Simulation summary

- Ta2NbVO10 (tantalum niobium vanadium oxide) in Pm: PBE (remark: doubtful: it includes the strain energy of another functional's geometry) energy of mixing from TaNbO5 and TaVO5 in the P2/m structure 15.96 meV/atom